According to HISS, a two-dimensional structure of HPbOI (C2/m, no. 12) (1-layer-thick film) has a computed minimum direct band gap of 3.883 eV.
According to r2SCAN, the (110) surface of PdAuIn2 (Fm-3m) (7.0 Å film) has an electron work function of 4.5 eV.